compound & space group & theory & remark & ΔE$_f$ [eV per atom] \\
\hline
GaAlPSb & P3m1, no. 156 & LAK & doubtful: it includes the strain energy of another functional's geometry & -0.30 \\